1. Hf6TiC5N2 (Cm, no. 8), V_C^{0} defect (site 1 of 5), 42-atom cell: DFT (r2SCAN) mean outward relaxation of the nearest neighbours around the defect 0.152 Å, max. displacement of host atoms 0.220 Å
2. MgCdIn4O8 (C2/m, no. 12), V_In^{0} defect (4-fold site), 28-atom cell: DFT (r2SCAN) net magnetic moment of the simulation cell (spin only) 3 Bohr magnetons, largest atomic spin magnetic moment 0.691 Bohr magnetons
3. Pt2NiCuAl6 (Cm, no. 8), (010) surface plane, 6.2 Å film: DFT (PBEsol) (remark: doubtful) DOS within ~0.2 eV of EF 0.409 states/eV per atom
4. MoRh2 (Pnma), Fe substituting for Rh (site 1 of 2), 1 in 16: DFT (PBEsol) substitution energy E_sub 0.59 eV